Calculated properties

LC-ωPBE predicts that CsCl-type CsI (on the r2SCAN+rVV10 structure) has a calculated band gap of 9.82 eV. Experiment gives it a band gap of 6.3 eV (B2 (CsCl-type)).